At the r2SCAN level, LaMnSbO in No. 129 (temperature: 600 K) shows a median speed (heat carriers along the best direction) of 1.6 km/s and a median lifetime (heat carriers along the best direction) of 6.1 ps.
According to r2SCAN, wurtzite-derived Mg2SbN3 in Cmc21 has a formation energy of -0.5 eV per atom.